Calculated properties

Calculations on a C atom (bonded to 3 H and C; one of 2 alike) of intact adsorbed iPrOH on bare (001) surface of C54-TiSi2 (surface concentration Γ = 0.64 nm⁻²) with PBEsol ΔSCF on r2SCAN+rVV10 geometries (remark: not checked against measurements; the thin slab distorts; the surface is metastable, as it has a lower form; the hole is probably overscreened in this small cell) yield a core-level C 1s binding-energy shift (relative to C bonded to 3 H and C in gaseous iPrOH, a mean over 2 such atoms, after adding the adsorbate-free surface's work function) of -0.77 eV. Calculations on an O vacancy with extra NH, near the a-HfO2/a-Al2O3 interface (d_int = 0.1 Å (in a-Al2O3, from interface #1)) with DFT-r2SCAN (remark: one site in one model; this method missed its lab check) yield a N-H bond length, charge state 0 of 1.029 Å, a ν̃_harm(N-H), charge state 0 of 3330 cm-1, an anharmonic ν(N-H), q = 0 of 3180 cm-1, a harmonic N–D stretching frequency, charge state 0 of 2433 cm-1 and an anharmonic N–D stretching-mode wavenumber (q = 0) of 2352 cm-1. With r2SCAN+rVV10, we obtain for orthorhombic P in Cmce (A17 type, a < c < b, [010] tensile loading with all other stress components relaxed) (remark: past the first instability in r2SCAN+rVV10) a transverse strain along [100] at 7.5% tensile strain of -0.2 %, a transverse strain along [100] at 10% tensile strain of -0.3 %, a transverse strain along [100] at 12.5% tensile strain of -0.3 % and a transverse strain along [100] at 15% tensile strain of -0.3 %. Calculations on the etch step (*Ge)(*Si)(*SiH)GeH + H2O(g) → (*Ge)(*Si)GeH(OH) + *SiH2 (H2O breaking the Ge-Si dimer bond) on Si0.5Ge0.5(100)-(2×1):H (one H per dimer atom) (at the Ge initially bonded to H (1.54 Å), Si (2.40 Å), Si (2.46 Å) and Ge (2.44 Å), breaking its 2.46 Å bond, 1.22 nm² cell) with r2SCAN+rVV10 (remark: one random arrangement of the alloy; so low a frequency is only rough) yield a lower limit of the transition-state imaginary vibrational frequency of 183 cm-1. With DFT-PBEsol, we obtain for the band of the C-C stretch of CH bonded to two C and W (mixed with the bend of CH bonded to two C and W; bend of CH bonded to two C and two W; the 3rd highest in wavenumber of 3 such; one mode per cell) at the reacting site after the step aniline → NHPh* + H* (aniline dissociates at a bond to H) on clean W(110) surface (1.1 nm² supercell) (remark: such values missed their lab check in r2SCAN+rVV10; the product may have lower forms) a vibrational frequency in the harmonic approximation of 876 cm-1. Calculations on the (S_N + Li_Al) complex in AlN (charge 0, spin 1/2, about Cs symmetry, nucleus: N with 4 Al at 1.89 to 1.90 Å, 2.88 Å from the atom with the most spin) with DFT-HSE06 yield a smallest-magnitude principal value of the ¹⁴N hyperfine tensor of 0.43 MHz, a nitrogen-14 hyperfine interaction tensor eigenvalue with the middle absolute value of 0.47 MHz, a largest-magnitude principal value of the ¹⁴N hyperfine tensor of 6.72 MHz and a core contribution to A_iso(¹⁴N) of -1.91 MHz. With DFT-PBEsol, we obtain for the band of the C-C stretch of CH bonded to two C and Hf (the higher in wavenumber of 2 such; 4 modes per cell) at the reacting site after the step O-H* + HfCp2Me2 → O-Hf(C5H5)2Me* + CH4 on Q³ α-cristobalite SiO2(101) surface (4.9 SiOH nm⁻²) (1.6 nm² supercell) (remark: not checked against measurements; the product may have lower forms) an infrared band strength per cell for out-of-plane polarisation of 1.6 km/mol. Calculations on H interstitial in amorphous In-Ge-O (In:Ge = 5:1) (N = 155 atoms, sample 3, E_F − E_CBM = 0, with respect to ½H2) with HISS (remark: a learned potential made the glass; the activation energy is too high, to judge by measurements on In-Ga-Zn oxides) yield a formation plus migration energy for long-range diffusion, from the lowest-energy site, charge state +1 of 0.37 eV. Calculations on Al on Se's site in free-standing monolayer 1T-PtSe2 with DFT-HSE06 (remark: such values missed their lab check) yield a (+1/0) CTL above the VBM of 0.30 eV, a (+1/0) CTL below the CBM of 1.67 eV, an ε(+1/0) vs. vacuum of -5.83 eV, a (0/−1) CTL above the VBM of 0.95 eV, a (0/−1) CTL below the CBM of 1.03 eV and an ε(0/-1) vs. vacuum of -5.18 eV. With DFT-HSE06, we obtain for the (Va_Mg + Ti_Mg) complex in MgO (most favourable atomic arrangement for each defect charge) (remark: the supercell may bias an open shell's anisotropy; not checked against measurements) a minimum principal component of the elastic dipole tensor, charge state -1, Fermi level at the valence band maximum (positive for expansion) of 2.1 eV, an elastic dipole P_mid (intermediate eigenvalue, positive for outward expansion of the crystal), charge -1, E_F = VBM of 3.1 eV and a largest eigenvalue of the defect force-dipole tensor at charge -1, with the Fermi level at the valence band edge (positive when the defect expands the lattice) of 4.7 eV. With r2SCAN with HSE06 band edges, we obtain for vanadium replacing Nb in ferroelectric LiNbO3 in R3c (remark: a charge may not be stable; such peaks were too low in GaN; this method missed its lab check on levels) a luminescence band maximum for radiative capture of a hole by the defect with charge -1 of 2.45 eV. Calculations on a Co_i center in trigonal Te in P3_121 with DFT-HSE06 (remark: a lower state may be missing; a further charge may be stable; this method missed its lab check) yield a q_max (stable charge states) of 1 e and a lowest stable charge state of 0.00 e. Calculations on a V_O–N complex near the a-Al2O3/β-Ga2O3(-201) interface (d_int = 0.7 Å (in a-Al2O3, from interface #2)) with DFT-r2SCAN (remark: one site in one model; a metastable level in HSE06; the defect moves or rebonds away from this site; includes a wider rearrangement of the stack; an unsure charge correction; the same calculation in HSE06 missed its lab check) yield a (+4/+3) trap energy level above the β-Ga2O3 valence band (E_T − E_V) of 1.18 eV. With LAK on r2SCAN geometries, we obtain for an H atom (neighbours Ga at 1.55 Å (which has 3 O), Ga at 2.17 Å (3 O); nearest O at 2.43 and 2.49 Å; H at 2.13 Å) at an O vacancy holding two H (charge 0; as two H on metals; the missing O was bonded to 3 Ga; nearest metals Ga at 1.7 Å, Ga at 1.9 Å, Ga at 2.3 Å, Ga at 3.3 Å and Ga at 3.4 Å) in amorphous oxide of Ga and Zn in the atomic ratio 5:1 (remark: such values missed their lab check, which had only other elements; a learned potential made the glass) a NQCC C_Q for ²H of 0.083 MHz and an electric-field-gradient (EFG) asymmetry η of 0.18. Calculations on an O atom (bonded to 3 In and 1 Zn at 2.05 to 2.15 Å) in amorphous oxide of In and Zn in the atomic ratio 5:1 (defect-free quenched configuration #7) with DFT-r2SCAN (remark: such values missed their lab check; a learned potential made the glass) yield a ¹⁷O quadrupolar coupling constant C_Q of 2.92 MHz and an electric-field-gradient (EFG) asymmetry η of 0.62. Calculations on the etch step (*Ge)GeCl3 + Cl(g) → *Ge• + GeCl4(g) (Cl• breaking the last Ge-Ge back bond; once the site has reacted with 2 HCl) on (111) surface of germanium with one H atop every top-layer Ge atom (surface unit cell of 1.25 nm²) with RPBE//r2SCAN+rVV10 (remark: r2SCAN+rVV10 missed its lab check on barriers; a barrierless path may exist; semilocal DFT tends to lower or remove radicals' barriers) yield an energy barrier from the adsorbed state of 0.26 eV. With r2SCAN+rVV10, we obtain for a gain peak (mostly the symmetric stretch of H bonded to Mo and Si) in the infrared difference spectrum (after less before, reacting groups only, field normal to the surface, 20 cm-1 line width) of the step SiH3(NiPr2) → SiH3* + NiPr2* on clean Mo(110) surface (1.1 nm² supercell) (remark: not checked against measurements; the product may have lower forms) a ΔI_IR gained per cell (equal-height single line) of 13 km/mol. Calculations on the gas-phase reaction Rh(Me-amd)(C2H4)2 + H2 → RhH(C2H4)2 + HMe-amd (Me-amd: N,N'-dimethylacetamidinato) with transition-state theory on CCSD(T)//PBE0-D3(BJ) (remark: not checked against measurements; the saddle lies below the separated products; oxidative addition wasn't searched) yield a log10 of the rate per molecule in s⁻¹ at a co-reactant partial pressure of 100 Pa and 400 °C of -2.6. With binary-encounter-Bethe (BEB) theory on G0W0 levels//ωB97X-D3(BJ), we obtain for gaseous C2Cl4 (name: tetrachloroethylene) (remark: not checked against measurements) a k_iz (Maxwellian, T_e = 2 eV) of 3.4e-16 m³/s, a k_iz (Maxwellian, T_e = 3 eV) of 3.1e-15 m³/s, a k_iz (Maxwellian, T_e = 5 eV) of 2.1e-14 m³/s and a k_iz (Maxwellian, T_e = 10 eV) of 1.2e-13 m³/s. With PBEsol on r2SCAN geometries, we obtain for V on Ta's site in TaN in P-62m (the lowest of the inequivalent sites) (remark: not checked against measurements; may not be converged with the cell's size) a solution energy of V relative to bulk V and bulk Ta of 0.41 eV. With rev-vdW-DF2//r2SCAN+rVV10, we obtain for the ligand transfer F* + CH3COOH → CH3COO* + HF, which hands CH3COO to a top Li atom (originally bonded to 5 F) on LiF(100) (1.18 nm² cell) (remark: not checked against measurements; the ligand ends on another atom) a reaction energy ΔE = E(separated products) − E(separated reactants) of 0.62 eV. Calculations on Mg diffusion by exchange with a vacancy in cubic Ni3Si in Pm-3m (substitutional on the Ni site, paired with a Ni vacancy, chemical potentials limited by the elemental phases or spontaneous vacancy formation, competing compounds neglected) with DFT-r2SCAN (remark: this method missed its lab check; an upper bound; diffusion in real samples may be far faster) yield an activation energy for diffusion including vacancy formation in the nickel-rich limit of 2.57 eV and an activation energy for diffusion including vacancy formation in the silicon-rich limit of 1.99 eV. Calculations on N trapped at a vacancy of Hf in hexagonal HfB2 in P6/mmm (N coordinated by 2 B) with PBEsol on rescaled r2SCAN geometries (remark: not checked against measurements) yield a binding energy of interstitial nitrogen to the vacancy excluding ZPE (positive for attraction) of 1.17 eV and a zero-point-corrected vacancy binding energy E_bind of interstitial N (ZPE from r2SCAN, positive when binding is favorable) of 1.19 eV. Calculations on the reaction Rh(acac)(CO)2* → Rh(CO)2* + acac* on Rh(211) precovered with 11.2 B per nm² (1.78 nm² cell, acac: acetylacetonate) with optB88-vdW//rev-vdW-DF2 (remark: the same calculation in rev-vdW-DF2 missed its lab check on clean surfaces' barriers; the surface itself rearranges; no saddle, and the path may rise further) yield an energy barrier of the proposed pathway from the adsorbed reactant of 0.88 eV. Calculations on a C atom (bonded to 3 H and C; one of 2 alike) of intact adsorbed iPrOH on fluorinated ZnO(10-10) (wurtzite) with F at 11.9 per nm² (surface concentration Γ = 0.75 nm⁻²) with r2SCAN ΔSCF on r2SCAN+rVV10 geometries (remark: its lab check passed, but had no case like this; the surface is metastable, as it has a lower form; a bond of the surface opens) yield a binding energy E_b of the carbon 1s level with respect to the vacuum level of the surface without adsorbates (calibrated to one measured line) of 291.07 eV. With PBEsol on r2SCAN geometries, we obtain for W-site La in amorphous WSi2 (mean of the per-site values) (remark: not checked against measurements; a learned potential made the glass; some hops differ from the host atom's; only 1 site gave a value; sites were chosen for an easy hop of the host's atom) an excess activation energy of vacancy-mediated hopping over W's own (hop barrier difference less vacancy binding) of -2.74 eV. With r2SCAN+rVV10//rev-vdW-DF2, we obtain for AlH3Cl* dissociating to AlH3* + Cl* on Al/Cu-terminated η2-CuAl(001) (b < c < a) (remark: this method puts whole depositions too far uphill) a reaction energy relative to isolated adsorbed species, without coadsorbate interactions of 0.26 eV. With DFT-HSE06, we obtain for a Re_Ti center in rutile TiO2 (charge 0, spin 3/2, about D2h symmetry, nucleus: Ti with 6 O at 1.92 to 2.00 Å, 2.99 Å from the atom with the most spin, mean of 2 alike) (remark: hardly checked against measurements for such a metal; much of the isotropic part may be the PAW potential's error; the orbital term is left out, and may be large) a smallest-magnitude principal value of the ⁴⁷Ti hyperfine tensor of -2.06 MHz, a ⁴⁷Ti hyperfine matrix eigenvalue with the second-largest absolute value of -2.26 MHz, a principal value of A(⁴⁷Ti) with the largest magnitude of -2.40 MHz and a core contribution to A_iso(⁴⁷Ti) of 0.40 MHz. Calculations on the (Si_Al + Ge_Al) complex in α-Al2O3 in R-3c (charge -2, C3 symmetry, local vibrational mode: the 2nd highest of 2) with RPBE at r2SCAN's lattice (remark: its lab check passed, but had no case like this; may lie within the host's longitudinal optical band) yield a vibrational frequency in the harmonic approximation of 892 cm-1. With G0W0@ωB97X-D3(BJ)//ωB97X-D3(BJ), we obtain for gaseous TiCpF2 (name: (cyclopentadienyl)difluorotitanium) (remark: not checked against measurements) an ionization energy of occupied level 1, counted from the highest, degenerate levels grouped of 8.1 eV, an ionization energy of occupied level 2, counted from the highest, degenerate levels grouped of 9.7 eV, an ionization energy of occupied level 3, counted from the highest, degenerate levels grouped of 9.9 eV, an ionization energy of occupied level 4, counted from the highest, degenerate levels grouped of 13.8 eV, an ionization energy of occupied level 5, counted from the highest, degenerate levels grouped of 13.8 eV and an ionization energy of occupied level 6, counted from the highest, degenerate levels grouped of 13.8 eV. With r2SCAN+rVV10, we obtain for the Cl adatom adsorbed above the outer S atomic plane of free-standing monolayer Janus 2H-WSSe (remark: such values missed their lab check) a (+1/0) CTL above the VBM of 0.18 eV, a (+1/0) CTL below the CBM of 1.67 eV, an ε(+1/0) vs. vacuum of -5.48 eV, a (0/−1) CTL above the VBM of 1.16 eV, a (0/−1) CTL below the CBM of 0.69 eV and an ε(0/-1) vs. vacuum of -4.51 eV. With DFT-r2SCAN, we obtain for cubic ZrN in Fm-3m (constant hydrostatic P = 4 GPa, tension ∥ [111], other σ_ij relaxed, σ and ε referenced to the state under P alone) (remark: past the first instability in r2SCAN) a dilatation at 37.5% applied strain in tension of 25.0 %, a dilatation at 40% applied strain in tension of 27.2 %, a dilatation at 42.5% applied strain in tension of 29.0 %, a dilatation at 45% applied strain in tension of 30.8 % and a dilatation at 47.5% applied strain in tension of 31.8 %.